First-principles data

Calculations on the aluminum gallium phosphide Al₅GaP₆ (space group P31m) with DFT-LDA (remark: doubtful: it includes the strain energy of another functional's geometry) yield an energy of mixing from GaP and AlP in the P63mc structure of 1.509 meV/atom.

Calculations on Al2GaP3 (space group Cmc21) with DFT-LDA (remark: doubtful: it includes the strain energy of another functional's geometry) yield an energy of mixing from GaP and AlP in the P63mc structure of 2.491 meV/atom.